We ran r2SCAN+rVV10 on the reaction O-H* + Ru(EtCp)2 → O-Ru(EtCp)* + EtCpH (Ru(EtCp)2 = bis(ethylcyclopentadienyl)ruthenium) at a full inhibitor layer of bis(dimethylamino)dimethylsilane (bound by SiMe2(NMe2)2 + H* → SiC4H12N* + C2H7N; 2.1 per nm²) on amorphous SiO2 with 4.1 OH per nm² (1.45 nm² cell) (remark: not checked against measurements; one patch of a glass that a learned potential made; the slab has a lower form) and found that its transition-state energy (relative to the separated reactants) is 2.27 eV, its activation barrier (from the adsorbed state) is 3.06 eV, its reaction energy (from the separated reactants to the adsorbed products) is 1.63 eV and its reaction energy (from the separated reactants to the separated products) is 2.26 eV.

When the reaction [C4H9O3P]H* + MoOCl4 → [C4H9O3P]MoOCl3* + HCl at a full inhibitor layer of butylphosphonic acid (bound by BuPO3H2 → PC4H10O3* + ½ H2; 5.9 per nm²) on bare Mo(110) surface (1.54 nm² cell) is calculated with optB88-vdW//r2SCAN+rVV10 (remark: not checked against measurements; from a constrained structure, not a true saddle; its electronic state is in doubt), the transition-state energy (relative to the separated reactants) is 3.36 eV.

We ran rev-vdW-DF2//r2SCAN+rVV10 on the reaction Hf(NMe2)4 → Hf(NMe2)3* + NMe2* (Hf(NMe2)4 = tetrakis(dimethylamido)hafnium) at a full inhibitor layer of chlorotrimethylsilane (bound by SiMe3Cl → SiC3H8Cl* + ½ H2; 1.9 per nm²) on bare Ru(0001) surface (1.57 nm² cell) (remark: not checked against measurements; an unconfirmed saddle; other bonds change too; the inhibitors move aside, over an unknown barrier) and found that its transition-state energy (relative to the separated reactants) is -1.17 eV and its shift of the transition-state energy by the inhibitor (inhibited less uninhibited surface, each at its best site) is 1.39 eV.

We ran ωB97M-V//r2SCAN+rVV10 on the reaction Ru(tmm)(CO)3 → Ru(tmm)(CO)2* + CO (Ru(tmm)(CO)3 = tricarbonyl(trimethylenemethane)ruthenium) at a full inhibitor layer of (dimethylamino)trimethylsilane (bound by SiMe3(NMe2) + H* → SiC3H9* + C2H7N; 2.0 per nm²) on β-Si$_{3}$N$_{4}$(0001) with 6.0 OH/nm² and 6.0 NH/nm² (1.50 nm² cell) (remark: not checked against measurements; a higher saddle may lie on the way; an unconfirmed saddle; the slab has a lower form) and found that its transition-state energy (relative to the separated reactants) is 2.11 eV, its activation barrier (from the adsorbed state) is 2.59 eV and its shift of the transition-state energy by the inhibitor (inhibited less uninhibited surface, each at its best site) is 1.07 eV.

When the reaction HfCl4 → HfCl3* + Cl* at a full inhibitor layer of acetylacetone (enol) (bound by Hacac → C5H7O2* + ½ H2; 2.7 per nm²) on bare Co(0001) surface (1.47 nm² cell) is calculated with r2SCAN+rVV10 (remark: not checked against measurements; from a constrained structure, not a true saddle; the inhibitors move aside, over an unknown barrier; the top may be a constrained point on the way into the layer), the transition-state energy (relative to the separated reactants) is -0.44 eV, the activation barrier (from the adsorbed state) is 0.01 eV and the shift of the transition-state energy by the inhibitor (inhibited less uninhibited surface, each at its best site) is 1.63 eV.

We ran HSE06-D3(BJ)//r2SCAN+rVV10 on the reaction O-H* + Ru(EtCp)2 → O-Ru(EtCp)* + EtCpH (Ru(EtCp)2 = bis(ethylcyclopentadienyl)ruthenium) at a full inhibitor layer of butylphosphonic acid (bound by BuPO3H2 + OH* → PC4H10O3* + H2O; 1.4 per nm²) on native oxide of tungsten, modeled as amorphous WO$_{3}$ with 4.1 OH per nm² (1.46 nm² cell) (remark: not checked against measurements; from a constrained structure, not a true saddle; one patch of a glass that a learned potential made) and found that its transition-state energy (relative to the separated reactants) is 0.31 eV and its shift of the transition-state energy by the inhibitor (inhibited less uninhibited surface, each at its best site) is 0.45 eV.

We ran optB88-vdW//r2SCAN+rVV10 on the reaction Hf(OiPr)4 → Hf(OiPr)3* + OiPr* (Hf(OiPr)4 = tetraisopropoxohafnium) at a full inhibitor layer of bis(dimethylamino)dimethylsilane (bound by SiMe2(NMe2)2 → SiC4H12N* + C2H6N*; 1.3 per nm²), less one molecule per cell, on bare W(110) (1.48 nm² cell) (remark: not checked against measurements) and found that its transition-state energy (relative to the separated reactants) is -2.37 eV, its activation barrier (from the adsorbed state) is 0.39 eV, its shift of the transition-state energy by the inhibitor (inhibited less uninhibited surface, each at its best site) is 0.68 eV and its reaction energy (from the separated reactants to the adsorbed products) is -2.52 eV.

We ran r2SCAN on r2SCAN+rVV10 geometries on the reaction Si-Si + HF → Si-F + H-Si of one molecule with one Si-Si bond in amorphous hydrogenated silicon-rich nitride (SiN:H) with 13 atomic percent hydrogen (simulation cell Si$_{52}$N$_{56}$H$_{16}$) (at one 2.44 Å bond picked for a low product, with the attacked Si bonded to 3 N and 1 Si, and the leaving Si to 3 N and 1 Si at angles of 90°, 114° and 119° to the bond) (remark: barely checked against measurements; the glass is a bond-switching model; probably about 0.2 eV too low, to judge by coupled cluster on molecules; the highest of 2 saddles; a higher saddle may lie on the way) and found that its transition-state energy (relative to the free gas and the empty glass) is 1.48 eV and its activation barrier (from the molecule's lowest state beside the bond) is 0.51 eV.

When the reaction [C2H3O2]* + Ru(tmm)(CO)3 → [C2H3O2]Ru(tmm)(CO)2* + CO (Ru(tmm)(CO)3 = tricarbonyl(trimethylenemethane)ruthenium) at a full inhibitor layer of acetic acid (bound by AcOH + OH* → C2H3O2* + H2O; 4.5 per nm²) on hydroxylated monoclinic ZrO$_{2}$(-111) with 4.5 bridging OH nm⁻² (1.33 nm² cell) is calculated with optB88-vdW//r2SCAN+rVV10 (remark: not checked against measurements), the transition-state energy (relative to the separated reactants) is 1.13 eV, the activation barrier (from the adsorbed state) is 2.02 eV, the reaction energy (from the separated reactants to the adsorbed products) is 0.77 eV and the reaction energy (from the separated reactants to the separated products) is 1.24 eV.

When the reaction Si-H + H2O → Si-OH + H2 of one molecule with one Si-H bond in amorphous SiCN:H dielectric whose H atomic fraction is 21% (represented by Si$_{46}$N$_{32}$C$_{26}$H$_{28}$) (mean over 3 typical bonds) is calculated with PBE0-D3(BJ) on r2SCAN+rVV10 geometries (remark: barely checked against measurements; the glass is a bond-switching model; this glass's gap and easiest reactions may be those of defects; probably about 0.2 eV too low, to judge by coupled cluster on molecules; many such bonds gave no path), the transition-state energy (relative to the free gas and the empty glass) is 1.52 eV and the activation barrier (from the molecule's lowest state beside the bond) is 1.94 eV.

When the reaction O-H* + Ru(EtCp)2 → O-Ru(EtCp)* + EtCpH (Ru(EtCp)2 = bis(ethylcyclopentadienyl)ruthenium) at a full inhibitor layer of 3-hexyne (bound by hexyne + H* → C6H11*; 2.7 per nm²) on amorphous TiO2 with 4.1 OH per nm² (1.46 nm² cell) is calculated with optB88-vdW//r2SCAN+rVV10 (remark: not checked against measurements; an unconfirmed saddle; one patch of a glass that a learned potential made), the transition-state energy (relative to the separated reactants) is 2.26 eV, the activation barrier (from the adsorbed state) is 3.18 eV and the shift of the transition-state energy by the inhibitor (inhibited less uninhibited surface, each at its best site) is 2.24 eV.

We ran rev-vdW-DF2//r2SCAN+rVV10 on the reaction O-H* + MoCl5 → O-MoCl4* + HCl at a full inhibitor layer of hexanethiol (bound by HexSH + OH* → C6H13S* + H2O; 4.5 per nm²) on amorphous Al2O3 with 7.2 OH per nm² (1.11 nm² cell) (remark: not checked against measurements; from a constrained structure, not a true saddle; one patch of a glass that a learned potential made; the slab has a lower form) and found that its transition-state energy (relative to the separated reactants) is 1.73 eV, its activation barrier (from the adsorbed state) is 2.22 eV and its shift of the transition-state energy by the inhibitor (inhibited less uninhibited surface, each at its best site) is 2.74 eV.